{"compound": "La2Pd6Sn", "space_group": "P-3m1", "method": "PET-OMAD-S (machine-learned potential)", "formation energy [eV per atom]": -0.75}
{"compound": "γ-PbGe4O9", "system": "neutral v_O (site 5 of 5), supercell size: 28 atoms", "method": "DFT (r2SCAN)", "calculated width of the largest electronic gap close to EF [eV]": 2.907, "calculated energy separation between the highest filled and lowest empty states [eV]": 2.907}
{"compound": "MgPb7SeS7", "space_group": "Cm", "method": "DFT (r2SCAN)", "hole effective mass mh* harmonically averaged over directions [m0]": 0.289, "mixing energy relative to MgPb7Se8 and MgPb7S8 in the C2/m structure [meV per atom]": 2.223}
{"compound": "La2HfZrO7", "space_group": "Imma", "system": "neutral v_La (site 2 of 2), supercell size: 44 atoms", "method": "DFT (r2SCAN)", "mean radial displacement of the defect's first coordination shell (positive outward) [angstrom]": 0.185, "max. displacement of host atoms [angstrom]": 0.261}
{"compound": "ordered AlAs0.6Sb0.4", "space_group": "R3m", "system": "(11-20) slab, slab thickness = 8.3 Å", "method": "HISS+SOC", "calculated electronic band gap [eV]": 1.67}
{"compound": "KZrO3", "space_group": "C2/m", "method": "RS-DDH", "calculated electronic band gap [eV]": 5.86}
{"compound": "Ni2Ge", "space_group": "P6_3/mmc", "method": "DFT (PBEsol)", "density of electronic states g(E) within roughly 0.4 eV on either side of the Fermi level [states/eV per atom]": 0.567}
{"compound": "BaMn2Ge2", "space_group": "I4/mmm", "system": "(1 0 0) slab, slab thickness = 6.0 Å", "method": "PBEsol+DMFT", "calculated electronic band gap [eV]": 0.00}
{"compound": "AlB2N2P", "space_group": "I-4m2", "system": "(100) surface, 5.9 Å film", "method": "DFT (LDA)", "remark": "doubtful: the cells may differ in a second way, such as a distortion that only some of them made, so their differences needn't come from the stated change", "CBM depth below vacuum [eV]": 4.34}
{"compound": "BaCaBi", "space_group": "P4/nmm", "method": "hybrid DFT (HSE06)", "compression modulus [GPa]": 22}
{"compound": "Ni2AuInSb", "space_group": "P3m1", "method": "r²SCAN+rVV10", "density of electronic states g(E) within roughly 0.2 eV on either side of the Fermi level [states/eV per atom]": 0.380}
{"compound": "TiTaMo6", "space_group": "P4/mmm", "method": "DFT (PBEsol)", "density of electronic states g(E) within roughly 0.4 eV on either side of the Fermi level [states/eV per atom]": 0.631}
{"compound": "CuTa2O6", "space_group": "Imm2", "system": "Ag substituting for Cu, 1 in 4", "method": "hybrid DFT (HSE06)", "remark": "doubtful", "calculated width of the largest electronic gap close to EF [eV]": 2.551, "experiment": "undoped CuTa2O6 (phase not stated): band gap 2.4 eV (approximate)"}
{"compound": "Sr2Au2PAs", "space_group": "P-6m2", "system": "neutral Li_i, supercell size: 24 atoms", "method": "DFT (PBEsol)", "calculated energy separation between the highest filled and lowest empty states [eV]": 0.000}
{"compound": "ordered Sn0.25Si0.75", "space_group": "Pmmn", "system": "(1 0 0) slab, d_slab = 8.1 Å, hydrogen termination", "method": "HISS+SOC", "CBM depth below vacuum [eV]": 3.16}
{"compound": "Mn6FeGaN2", "space_group": "Fm-3m", "system": "P substituting for N, 1 in 8", "method": "DFT (r2SCAN)", "energy of substitution [eV]": 2.63}
{"compound": "La3Au2As4", "space_group": "C2/m", "system": "(110) surface, 7.9 Å film", "method": "vdW-DF3-opt2", "density of electronic states g(E) within roughly 0.2 eV on either side of the Fermi level [states/eV per atom]": 0.410}
{"compound": "CdBeHg2Te4", "space_group": "I-42m", "method": "vdW-DF2", "atomic volume [Å3/atom]": 35.6}
{"compound": "YInSe3", "space_group": "R3c", "system": "neutral v_Y, supercell size: 30 atoms", "method": "AM05", "calculated energy separation between the highest filled and lowest empty states [eV]": 0.173}
{"compound": "LaSn2Sb", "space_group": "P4/mmm", "method": "r²SCAN+D3(BJ)", "density of electronic states g(E) within roughly 0.4 eV on either side of the Fermi level [states/eV per atom]": 0.561}
{"compound": "Zr4InC2Se", "space_group": "P-6m2", "system": "neutral v_Zr (site 2 of 2), supercell size: 32 atoms", "method": "MGGAC", "density of electronic states g(E) within roughly 0.4 eV on either side of the Fermi level [states/eV per atom]": 0.337}
{"compound": "MnB2GeO6", "space_group": "R-3", "system": "neutral v_O, supercell size: 40 atoms", "method": "r²SCAN+rVV10", "net μ_spin per cell [μ_B]": 20, "largest single-site spin moment (m_max) [μ_B]": 4.431}
{"compound": "Zn3NiO4", "space_group": "Cmmm", "method": "SCAN", "remark": "not the ground state", "magnetization M [Bohr magnetons per atom]": 0.25}
{"compound": "NaH4O2I", "space_group": "P-1", "system": "Te_I, substituted fraction x = 1/6", "method": "MS0", "remark": "doubtful: it includes the strain energy of another functional's geometry", "energy of substitution [eV]": 2.42}